With HSE06, we obtain for Gd on Si's site in α-quartz SiO2 (P3221) a minimum Gd–O interatomic distance in charge state +3 of 2.08 Å, an off-center displacement of Gd (charge state +3) of 2.47 Å, a minimum Gd–O interatomic distance in charge state +1 of 2.11 Å, an off-center displacement of Gd (charge state +1) of 1.57 Å, a minimum Gd–O interatomic distance in charge state -1 of 2.10 Å and an off-center displacement of Gd (charge state -1) of 0.27 Å.